Calculated properties

S on the Al sublattice at the Σ5 (310)[001] symmetric tilt GB of Cu3Au-type Al3Sc, area per solute atom of 1.06 nm² by RPBE (remark: not checked against measurements) -> lowest segregation energy, referenced to a substitutional site in bulk Al3Sc (negative values favour segregation) -1.70 eV